Calculated properties

Compound	Space group	Method	Total magnetic moment per atom [Bohr magnetons per atom]
Na1 O12 P3 Sn2	No. 148	DFT (r2SCAN)	0.00
NaLiLa7Co4Zn4B4	I4mm	r²SCAN+rVV10	0.00